crystal, space group, method, bulk modulus [GPa]
AlGa5Co6, Cmmm, MACE-MPA-0 (machine-learned potential), 180